Calculated properties

Q: What does r2SCAN with semicore states give for an O atom (bonded to 3 In and 1 Zn at 2.00 to 2.22 Å) in amorphous In-Zn oxide (In:Zn = 5:1) (defect-free, quenched sample 7) (remark: such values missed their lab check; a learned potential made the glass)?
A: The quadrupole coupling C_Q of ¹⁷O is 1.46 MHz.

Q: What does r²SCAN give for an O atom (bonded to 1 Ga and 3 Zn; 3.31 Å from the defect) at an O vacancy holding one H (charge +1; as H on metal; the missing O was bonded to 1 Ga and 3 Zn; nearest metals Zn at 1.9 Å, Ga at 2.0 Å, Zn at 2.0 Å, Zn at 2.4 Å and Zn at 3.1 Å) in a-Ga-Zn-O (cation ratio Ga:Zn = 1:5) (remark: such values missed their lab check; a learned potential made the glass; the sign means little, as η is near 1)?
A: The quadrupole coupling C_Q of ¹⁷O is -3.31 MHz and the field-gradient asymmetry η is 0.95.

Q: What does LAK on r2SCAN geometries give for an O atom (bonded to 4 In; 2.95 Å from the defect) at interstitial H (charge -1; as H on metal; nearest metals In at 1.8 Å, In at 1.9 Å, Zn at 2.6 Å, In at 3.2 Å and Zn at 3.5 Å) in a-In-Zn-O (cation ratio In:Zn = 2:1) (remark: such values missed their lab check; a learned potential made the glass; usually not the lowest form at this charge)?
A: The quadrupole coupling C_Q of ¹⁷O is 1.34 MHz.

Q: What does LAK on r2SCAN geometries give for an O atom (bonded to 1 Ga and 2 Zn; 3.86 Å from the defect) at interstitial H (charge +1; as a hydroxyl; nearest metals Zn at 2.4 Å, Zn at 2.4 Å, Zn at 2.5 Å, Ga at 2.6 Å and Zn at 2.6 Å) in a-In–Ga–Zn–O with cation ratio In:Ga:Zn = 1:3:6 (remark: such values missed their lab check; a learned potential made the glass)?
A: The quadrupole coupling C_Q of ¹⁷O is 3.10 MHz.